Crystal, Symmetry, Case, Functional, Remark, Electron effective mass [m_e]
yttrium niobium vanadium oxide (Y₂NbVO₈), "I4̄m2, tetragonal", -, LAK, -, 1.40
W₂SO₅, "P4mm, tetragonal", -, revTPSS, doubtful, 0.27
KNaAuAsO₄, "I4̄, tetragonal", -, SCAN, -, 0.45
Hf₂ZrS₄Se₂, "C2, monoclinic", "sheet, 2 layers", rVV10, doubtful, 0.45